Computed values

Crystal, Space group, Method, Enthalpy of formation [eV/atom], experimental value
Cs2Cu2ZrTe4, P4_2/mcm, DFT (PBE), -0.77, -
(CH3N2S)(SCN), P1, r2SCAN+D4, 0.14, -
Na2RuSbO6, C2/m, r2SCAN meta-GGA, -1.54, -
UO2Cl2, I4/mmm, r2SCAN+rVV10, -2.55, "UO2Cl2 (Pnma): formation enthalpy = -1243.2 kJ/mol, or -2.577 eV/atom (powder, 298.15 K, solution calorimetry)"
LiGdSe2, R-3m, r2SCAN meta-GGA, -1.92, -
AgPdF3, Pm-3m, r2SCAN meta-GGA, -1.22, -
Hg2Si5O12, P-4, DFT (PBE), -2.22, -
Ag2HgO2, P4_12_12, r2SCAN meta-GGA, -0.27, -
Ag3Cu3Mn2O10, P-1, r2SCAN+U, -0.96, -
Cu2PdCl4, P21/c, r2SCAN+rVV10, -0.66, -
IrTeI, P42/mmc, r2SCAN+rVV10, -0.19, -
MgAg2In, Fm-3m, r2SCAN meta-GGA, -0.16, -